{"compound": "orthorhombic BiIO₄", "space_group": "#20", "method": "r2SCAN+rVV10", "magnetic moment [μB/atom]": 0.00}
{"compound": "In3AsSe3", "space_group": "Amm2", "method": "r²SCAN", "volume [Å³ per atom]": 30.0}
{"compound": "cubic Mg₂PdP", "space_group": "#225", "method": "r2SCAN, for the best-conducting or the mean polarisation", "photon energy for an interband contribution of 1 to the imaginary permittivity (light polarized along the best-conducting direction or polarization-averaged) [eV]": 0.75, "energy of the lowest-lying plasmon mode for the most conducting or the mean polarization [eV]": 14.11}
{"compound": "K2CdSn", "space_group": "Cmcm", "method": "r2SCAN+rVV10", "volume [Å³ per atom]": 36.8}